Computed values

We ran LDA on an atomically thin sheet of HfP2O6F2 (P-3m1) (1 layer) and found that its EA is 3.37 eV.

We ran PBEsol on the (0 0 1) MgCaS2 surface (Cmcm) (13.7 Å film) and found that its EA is 2.08 eV.